DFT results

PBEsol gives the neutral Hf<sub>i</sub> defect in Hf<sub>5</sub>Sb<sub>3</sub> (Fmmm, #69) (32-atom cell) a density of states within about 0.4 eV of the Fermi level of 0.573 states/eV per atom.

LDA gives the Cu<sub>Zn</sub> defect (site 1 of 2) in Zn<sub>2</sub>CdSe<sub>3</sub> (P3m1, #156) (1 in 8) (remark: doubtful: the moment doesn't fit the electron count, so bands are partly filled on this k-mesh) a net spin moment of the cell of 0.630 μB and a largest spin moment on one atom of 0.172 μB.

HSE06 predicts that the B<sub>C</sub> defect (4-fold site) in Ca<sub>3</sub>C<sub>3</sub>Cl<sub>2</sub> (Cmcm, #63) (8.33% B) (remark: doubtful: a hybrid seldom loses a moment, so this one has probably kept a false state from its start) has a computed widest gap near the Fermi level of 1.728 eV, a computed gap between filled and empty levels of 0.000 eV, a net spin moment of the cell of 0.000 μB and a largest spin moment on one atom of 0.000 μB.

PBEsol+D3 predicts that the Si<sub>I</sub> defect in CsIO<sub>3</sub> (cesium iodate) (R3m, #160) (under -1.6% of biaxial strain in the (0001) plane, 14.3% Si) (remark: doubtful) has a net spin moment of the cell of 0.410 μB and a largest spin moment on one atom of 0.060 μB.